Computed values

uranium platinum arsenide (UPtAs) [P6_3mc, hexagonal]
functional: r2SCAN
largest local moment: 2.58 μB
volume magnetization μ_0M: 0.55 T
abs(P(E_F)): 81 %
energy advantage of parallel spin alignment over the best alternative arrangement: 6 meV per magnetic atom

Re2NiIr intermetallic [Cmcm, orthorhombic]
functional: r2SCAN
bulk elastic modulus: 359 GPa

thorium oxide sulfide (ThOS) [P4/nmm, tetragonal]
functional: r2SCAN
enthalpy of formation: -3.4 eV atom⁻¹

Fe3O6B [P6_3/m, hexagonal]
functional: HSE06
magnetic moment: 0.0 μ_B/atom

spinel magnesium indate
functional: PBE
G: 58 GPa
Young's modulus: 152 GPa

cesium thallium iron fluoride (Cs2TlFeF6) [Fm-3m, cubic]
functional: r2SCAN
magnetic moment: 0.0 μ_B/atom

barium strontium telluride (BaSrTe4) [P4/nbm, tetragonal]
functional: PBE
theoretical density: 5.44 g/cc
ΔE vs. competing phases: 17 meV atom⁻¹
cohesive energy: 3.37 eV atom⁻¹

UCo intermetallic [I2_13, cubic]
functional: PBE
theoretical density: 15.72 g/cc
ΔE vs. competing phases: -82 meV atom⁻¹
cohesive energy: 5.91 eV atom⁻¹
density of states at the Fermi energy: 1.35 per eV per atom
experimental value: density = 15.37 g/cm³ (body-centered cubic)

B5PSe2S2 [P3m1]
functional: r²SCAN+rVV10
enthalpy of formation: -0.3 eV atom⁻¹

barium lanthanum bismuth oxide (Ba2LaBiO6) [Fm-3m, cubic]
functional: r2SCAN
theoretical band gap E_g: 2.9 eV
experimental value: Ba2LaBiO6 (phase not stated): optical gap = 1.77 eV (powder, square-root (indirect-type) extrapolation, diffuse reflectance)

SrSiH8 [I-4m2, tetragonal]
functional: PBE
magnetic moment: 0.0 μ_B/atom

manganese cobalt germanide (Mn6CoGe6) [P6/mmm, hexagonal]
functional: r2SCAN
largest local moment: 2.52 μB
volume magnetization μ_0M: 1.04 T
abs(P(E_F)): 49 %
energy advantage of parallel spin alignment over the best alternative arrangement: 17 meV per magnetic atom

Mg5Be2B12 [P6/mmm]
functional: PBE
enthalpy of formation: -0.1 eV atom⁻¹

EuBa2SbO6 [R-3, rhombohedral]
functional: r2SCAN
theoretical density: 6.95 g/cc
ΔE vs. competing phases: -113 meV atom⁻¹
cohesive energy: 5.33 eV atom⁻¹
experimental value: EuBa2SbO6 (Fm-3m): density = 6.996 g/cm³

La4CoCd intermetallic [F-43m, cubic]
functional: r2SCAN
volume: 29 Å³ per atom

lithium radium telluride (Li2RaTe2) [I4/mmm, tetragonal]
functional: PBE
theoretical density: 5.50 g/cc
cohesive energy: 3.16 eV atom⁻¹

iron scandium bromide (FeScBr) [P4/nmm, tetragonal]
functional: r²SCAN+rVV10
remark: the magnetic order is undecided
largest local moment: 2.55 μB
volume magnetization μ_0M: 0.00 T
abs(P(E_F)): 0.0 %
energy advantage of parallel spin alignment over the best alternative arrangement: -0.5 meV per magnetic atom

Cu2B3S4 [P-3m1, trigonal]
functional: PBE
magnetic moment: 0.0 μ_B/atom

ferrous oxide (FeO) [P-1, triclinic]
functional: r²SCAN+U
enthalpy of formation: -1.4 eV atom⁻¹
experimental value: FeO (wustite, Fm-3m): formation enthalpy = -63.7 kcal/mol (298 K)

lithium iron niobium oxide (Li3FeNbO5) [P1, triclinic]
functional: r²SCAN+U
theoretical density: 4.45 g/cc
ΔE vs. competing phases: 34 meV atom⁻¹

PaO2I [Cmcm, orthorhombic]
functional: r²SCAN+rVV10
enthalpy of formation: -3.1 eV atom⁻¹

lanthanum thorium oxide (La2Th5O13) [R-3m, rhombohedral]
functional: PBE
enthalpy of formation: -3.8 eV atom⁻¹

cobalt silicide (Co3Si) [Fm-3m, cubic]
functional: r2SCAN
theoretical band gap E_g: 0.0 eV
experimental value: Co3Si (phase not stated): band gap = 0 eV (metallic, no gap)

PbNiPdF6 [P21], transition: Néel
functional: r²SCAN linear response
Curie-Weiss temperature from linear response: -491 K
linear-response magnon bandwidth W: 178 meV
magnon velocity from linear response: 52.5 km/s